Simulation summary

1. Zn-Mo co-doped h-BN-like GaN (37.5% Zn, 12.5% Mo of cation sites), constrained to be planar, fully relaxed Ga24Zn18Mo6N48 supercell, one special quasi-random structure: DFT (LDA) (remark: not checked against measurements; a structure has almost no gap, so the k-mesh may be too coarse; an electronic state is unsure) ΔE relative to wurtzite 203.5 meV per formula unit
2. AlH2(CH3)* → AlH(CH3)* + H* step on the (001) face of Al/Cu-terminated η2-CuAl, indexed with b < c < a: RPBE//rev-vdW-DF2 (remark: this method puts whole depositions too far uphill) reaction energy with each species adsorbed separately 0.14 eV
3. β-Ga2O3 in C2/m, C on O's site next to interstitial H, on the O site with 3 Ga neighbours at a mean 1.91 Å, net spin 0 μB at charge +1 and 1 μB at charge 0, in a metastable form at charge +1: DFT-HSE06 (remark: a lower electronic state was found; one charge is never the lowest (negative U); one vibration describes it poorly; from an extrapolated curve; such barriers missed their lab check, and real ones can be far lower) classical e⁻ capture barrier (CCD curve crossing, q_initial = +1) 1.30 eV, Marcus-theory energy barrier to electron capture, initial charge +1 0.21 eV
4. amorphous In-Ga oxide (In:Ga = 1:1), O atom (bonded to 3 Ga; 2.46 Å from the defect) at an O vacancy with one H 3.0 Å away (charge +1; as H on metal; the missing O was bonded to 2 In and 2 Ga; the metals nearest to the vacant site are In at 2.2 Å, Ga at 2.4 Å, Ga at 2.4 Å, In at 2.8 Å and Ga at 3.4 Å): LAK on r²SCAN geometries (remark: such values missed their lab check; a learned potential made the glass) ¹⁷O quadrupolar coupling constant C_Q 6.27 MHz
5. a-In-Zn-O (cation ratio In:Zn = 1:3), O atom (bonded to 4 Zn at 1.89 to 2.04 Å), sample 7, generated by quenching, no defect introduced: HSE06 on r²SCAN geometries (remark: such values missed their lab check; a learned potential made the glass) ¹⁷O quadrupolar coupling constant C_Q 3.88 MHz
6. reaction Cu(P(CH3)3)(acac)* → Cu(CH3C(O)CHC(CH2)O)(P(CH3)3)* + H* on Al-terminated θ-CuAl2(001) precovered with 21.9 Cu per nm², 1.83 nm² cell, acac: acetylacetonate: rev-vdW-DF2 (remark: this method missed its lab check on clean surfaces' barriers; the surface itself rearranges; counts from the reactant's rearranged layer; the top may be too high, as its layer is in a higher form than the reactant's; the layer is metastable; the clean surface was searched harder than the layer; it binds differently on the clean surface) change in transition-state energy from the clean surface, with both energies relative to the gas 0.21 eV
7. diamond (carbon), I_C center, charge state +2, 1 unpaired electron, free-carrier scattering neglected, defect concentration 1 × 10²⁰ cm⁻³, T = 300 K, RTA: r²SCAN + T-matrix and Boltzmann transport (remark: this method missed its lab check on dopants that give free carriers; leaves out scattering by the defect's spin or reorientation) frequency at which the cumulative κL reaches 50% of its total 13 THz, phonon MFP at 50% thermal conductivity accumulation 79 nm
8. cubic zinc telluride in F-43m, As_Te center, defects of charge -1, ignoring scattering from mobile carriers: PBEsol (partly with r²SCAN force constants) + T-matrix and Boltzmann transport (remark: the same calculation in r2SCAN missed its lab check on dopants that give free carriers; the defect's scattering is probably a little low) concentration of defects at which the phonon thermal conductivity at 300 K falls by 10% 9.5e+19 cm^-3
9. the aqueous cleavage of the Si-N bond of Si(OH)3-NHSiH3 (a cluster model of silicon nitride) by OH⁻, 1 further explicit water, etchant at 1 mol/L, associative path: DLPNO-CCSD(T)/CBS//B3LYP-D4 plus ωB97M-V/SMD solvation (remark: this method missed its lab check; with so few waters the barrier may be far off; ωB97M-V's Si-N barriers are far below those from measured etch rates) Gibbs free energy barrier at 25 °C (largest rise from the reactants or any preceding minimum) 54.6 kJ mol⁻¹, lg(k/s⁻¹) per bond from Eyring theory at 25 °C and c(etchant) = 1 mol/L 3.2
10. gas-phase abstraction from the molybdenum complex Mo(N(CH3)2)4 by CH3, yielding Mo(CH3NCH2)(N(CH3)2)3 and CH4: transition-state theory with Eckart tunneling on PW6B95-D3(BJ)//ωB97X-D3(BJ) (remark: not checked against measurements; overstated, as the saddle lies below the reactants) log10 k_HPL at 100 °C (k in cm³/molecule/s) -14.1, log10 k_HPL at 200 °C (k in cm³/molecule/s) -14.1, log10 k_HPL at 300 °C (k in cm³/molecule/s) -14.1, log10 k_HPL at 400 °C (k in cm³/molecule/s) -14.0
11. gas-phase dissociation AsH(NEtMe)2⁺ → AsH(NEtMe) + NEtMe⁺ (rearranged): ωB97M-V//ωB97X-D3(BJ) (remark: not checked against measurements) reaction energy for dissociation at 0 K 0.20 eV
12. the reaction Si2H6* → 2 SiH3* on Rh(111) precovered with 2.5 Me-amd per nm², 1.57 nm² cell, Me-amd: N,N'-dimethylacetamidinate: r²SCAN+rVV10//rev-vdW-DF2 (remark: not checked against measurements; it may split as it lands; a bond is so stretched that an adsorbate may be little more than its pieces; the slab's lower magnetic state isn't used) reaction energy with each species adsorbed separately -5.26 eV
13. a-In-Zn-O (cation ratio In:Zn = 1:5), O atom (neighbours Zn at 2.02 Å (which has 3 O), Zn at 2.05 Å (4 O), Zn at 2.08 Å (4 O), Zn at 2.11 Å (4 O), Zn at 2.17 Å (4 O); 2.75 Å from the defect) at an O vacancy (charge 0; the missing O was bonded to 4 Zn; nearest metals Zn at 1.7 Å, Zn at 1.8 Å, Zn at 1.9 Å, Zn at 2.1 Å and Zn at 3.2 Å): LAK ΔSCF on r²SCAN geometries (remark: not checked against measurements; a learned potential made the glass; it may ionize in a larger cell) ΔBE(O 1s) relative to the O mean in the defect-free film 0.12 eV
14. pristine C54 TiSi2(001), F atom (bonded to Ti of the surface) of reacted TaF5 (split into F4Ta (on Si and Ti) and F (on Ti)), adsorbate coverage of 0.64 per nm²: r²SCAN on r²SCAN+rVV10 geometries (remark: the thin slab distorts; the surface is metastable, as it has a lower form; other products may be lower) ground-state q_Bader(F) -0.66 e, net Bader charge of the core-ionized fluorine atom, core-hole charge included 0.00 e, Bader electrons gained by the adsorbate upon core-hole creation (overestimates the charge transfer) 0.40
15. cubic Zn3MgSe4 in P-43m, P_Mg center, alloy with ordered site occupancies: DD-RSH-CAM transition level ε(+/0) measured from the VBM 2.11 eV, transition level ε(+/0) measured down from the CBM 1.26 eV, transition level ε(0/-) measured from the VBM 2.61 eV, transition level ε(0/-) measured down from the CBM 0.76 eV
16. a rearranged form of amorphous Si3N4 with F and NH, after replacing 5.2 N per nm² by 3 F each, 1.16 nm² cell: r²SCAN+rVV10 (remark: a rebuilt layer, which a real surface needn't reach; one patch of a glass that a learned potential made) vacuum level shift relative to the unmodified surface, referenced to the electrostatic potential deep in the slab 1.03 eV
17. hexagonal rhenium in P63/mmc, free-standing [10-10] nanowire (d = 0.77 nm), 15 atoms/cell, 300 K, I ∥ wire axis: PBEsol + non-self-consistent spin-orbit coupling on rescaled r²SCAN geometries (remark: not checked against measurements) Sharvin conductance at a Fermi-level offset of -0.2 eV 3.14 G₀, Sharvin conductance at a Fermi-level offset of -0.1 eV 2.91 G₀, Sharvin conductance at a Fermi-level offset of +0.1 eV 3.90 G₀, Sharvin conductance at a Fermi-level offset of +0.2 eV 4.67 G₀
18. Ge(110) with a full layer of H, one on each top Ge atom, etch step Cl2(g) → Cl (on a further Ge) + Cl (on the site's own Ge and its neighbour Ge), with the surface's Ge-Ge and Ge-Ge parted (the first reaction of Cl2 near the Ge-Ge back bond of (*Ge)(*GeH)2GeCl), surface unit cell of 1.36 nm²: HSE06-D3(BJ)//r²SCAN+rVV10 (remark: r2SCAN+rVV10 missed its lab check on barriers; another bond may react more easily) energy barrier from the adsorbed state 0.82 eV, saddle-point energy relative to the separated reactants 0.55 eV, reverse barrier 1.25 eV, overall activation barrier (maximum energy increase from any state to a subsequent one) 0.82 eV
19. alpha-Al2O3 in R-3c, Cl on O's site next to La on Al's site, charge 0, spin 1/2, about C1 symmetry, nucleus: Al with 5 O at 1.79 to 1.95 Å and 1 Cl at 2.25 Å, 3.4 Å from the atom with the most spin: r²SCAN on HSE06 geometries (remark: this charge is never the stable one; the sign means little, as η is near 1) ²⁷Al CQ -3.25 MHz
20. a-Ga-Zn-O (cation ratio Ga:Zn = 1:5), Ga atom (bonded to 4 O at 1.82 to 1.89 Å) (the lower in coupling of 2 such), sample 7, generated by quenching, no defect introduced: HSE06 on r²SCAN geometries (remark: such values missed their lab check; a learned potential made the glass) ⁷¹Ga quadrupolar coupling constant C_Q 12.2 MHz
21. alpha-quartz SiO2 in P3221, Al on Si's site next to Zr on Si's site, charge 0, C1 symmetry, atom: the defect's Al, with 4 O as neighbours: DFT-r2SCAN Einstein frequency along the stiffest axis (all other atoms fixed) 620 cm-1, Einstein-oscillator wavenumber ν̃_E for one atom vibrating along its second-stiffest axis in an otherwise rigid lattice 539 cm-1, Einstein wavenumber along the softest principal axis (all other atoms fixed) 387 cm-1
22. Si(100)-(2×1), with one NH2 and one H on each dimer, and every NH2 on the same side of the row, band of the antisymmetric Hf-N stretch of N bonded to two C and Hf (mixed with the rock of CH3 bonded to C; rock of CH3 bonded to N; one mode per cell) at the reacting site after the step N-H* + Hf(NEtMe)4 → N-Hf(NEtMe)3* + HNEtMe, 1.2 nm² cell: rev-vdW-DF2 (remark: the product may have lower forms) harmonic frequency 552 cm-1
23. 3C-SiC (F-43m) with Tl on 1.56% of the C sites (7.6×10²⁰ cm⁻³), periodic array of neutral dopants, at the undoped r2SCAN lattice: DFT-r2SCAN (remark: not checked against measurements) average relative change in lattice parameter for an unconstrained cell 0.583 %, Δa/a per unit doping concentration 7.71 Å³, calculated bandgap variation arising from impurity-induced lattice strain alone 0.011 eV
24. amorphous InGaZnO4 with 6.9 OH per nm², band of the antisymmetric Zn-O stretch of O bonded to Hf and two Zn (one mode per cell) at the reacting site after the step O-H* + O-HfCl3* → (O)2HfCl2* + HCl (earlier: HfCl4 binds at O-H and loses Cl as HCl), 1.2 nm² cell: rev-vdW-DF2 (remark: such values missed their lab check in r2SCAN+rVV10; one small patch, and a learned potential made the glass; the product may have lower forms; less sure, as it couples to atoms that were held) harmonic frequency 418 cm-1
25. tetragonal AlInP2 in P-4m2, Cl_P center: DFT-r2SCAN r_min(Cl–Al), charge state q = +2 2.55 angstrom, distance of the Cl atom from the lattice site, charge +2 0.08 angstrom, r_min(Cl–Al), charge state q = 0 2.34 angstrom, distance of the Cl atom from the lattice site, charge 0 0.99 angstrom
26. SnO2 (amorphous), one Ar atom, at one cell's bottleneck, in a ring of 5 Sn and 5 O atoms, centred 1.46 Å from the nearest atom of the undisturbed glass, closest contact Ar to O 2.46 Å: transition-state theory on r²SCAN+rVV10 (remark: not checked against measurements; a learned potential made the glass; bonds of the glass change; uncertain by an order of magnitude or more; a real film may be far more permeable) common logarithm of that cell's permeation coefficient in mol/(m s Pa) for a dilute gas at 25 °C -82.0, common logarithm of that cell's permeation coefficient in mol/(m s Pa) for a dilute gas at 200 °C -57.0, common logarithm of that cell's permeation coefficient in mol/(m s Pa) for a dilute gas at 400 °C -44.3
27. thermal ALD Ru on Ru(0001), pulse sequence Ru(CO)5 → O2 → NH3, doses: 10 Pa for 2 s then 100 Pa for 10 s then 100 Pa for 10 s, with 5 s purges: a mean-field microkinetic model on r²SCAN+rVV10//rev-vdW-DF2 (worse than guessing on published processes) (remark: this model missed its lab check; the model has no sink for the precursor's carbon, so any that stays limits growth; no sign that the precursor is stable) maximum ALD window temperature in a 50–400 °C scan 125 °C
28. 4H-silicon carbide, Si-site Ga complexed with Si-site vanadium, Si(h) and Si(k) sites, total magnetization 1 μ_B (q = -1) and 2 μ_B (q = -2): DFT-HSE06 (remark: the pair isn't bound at some charges; such values missed their lab check) Franck–Condon relaxation energy in charge state -1 after a vertical transition from charge state -2 0.39 eV, Huang-Rhys parameter for charge state -1, from the relaxed geometry of charge state -2 4.7, effective harmonic phonon energy of the q = -1 potential energy curve in the -1/-2 configuration coordinate diagram 77 meV, Franck–Condon relaxation energy in charge state -2 after a vertical transition from charge state -1 0.39 eV, Huang-Rhys parameter for charge state -2, from the relaxed geometry of charge state -1 4.7, effective harmonic phonon energy of the q = -2 potential energy curve in the -1/-2 configuration coordinate diagram 75 meV
29. amorphous In-Ga-Zn oxide (In:Ga:Zn = 5:1:6), Zn atom (bonded to 5 O; 3.26 Å from the defect) at interstitial H (charge +1; as a hydroxyl; nearest metals In at 2.6 Å, In at 2.6 Å, Zn at 2.7 Å, Zn at 2.7 Å and In at 3.0 Å): DFT-r2SCAN (remark: not checked against measurements; a learned potential made the glass; without the cell's charged background, about 0.2 eV higher per unit of positive charge; with the core hole its sign may differ) ΔEB(Zn 1s, initial state) with respect to the pristine-film Zn average -0.09 eV, Zn 1s BE shift (initial state only, same atom, defective minus pristine) -0.07 eV
30. HfZrO4 in Pc, Al on Hf's site next to Si on Hf's site, polar orthorhombic phase, Hf and Zr in alternate (001) planes, charge 0, spin 1/2, about C1 symmetry, nucleus: O with 1 Al at 1.83 Å and 1 Zr at 2.15 Å, with the most spin: DFT-HSE06 (remark: a lower, rearranged state exists) ¹⁷O HFC principal value Aii (lowest in magnitude) 60.9 MHz, intermediate-magnitude principal value of the ¹⁷O hyperfine tensor 61.8 MHz, principal component of A(¹⁷O) with the largest absolute value -265 MHz, A_iso^core(¹⁷O) 93.4 MHz
31. zircon-type hafnium orthosilicate, Hf-site vanadium, μ_tot(q = +1) = 0 μB, μ_tot(q = 0) = 1 μB: DFT-r2SCAN (remark: such energies were too low in their lab check) Eem^vert (e⁻ capture, initial q = +1) 4.20 eV, vertical absorption energy for exciting an electron from the defect at charge 0 to the conduction band 5.71 eV, vertical photoluminescence energy for hole capture at charge 0 0.28 eV, vertical optical ionization energy, hole to the valence band, initial charge state +1 1.79 eV
32. MeSH adsorbed on bare monoclinic ZrO2(-111), 0.75 intact molecules per nm²: r²SCAN+rVV10 (remark: at best metastable, as a reacted form is lower in r2SCAN+rVV10) shortest S(adsorbate)-Zr(surface) bond length 2.81 angstrom, length of the shortest S-H···O H-bond, measured from the adsorbate H atom to the acceptor 1.90 angstrom, largest change in S-H bond length on adsorption 0.030 angstrom, largest change in C-H bond length on adsorption 0.005 angstrom, largest change in S-C bond length on adsorption 0.001 angstrom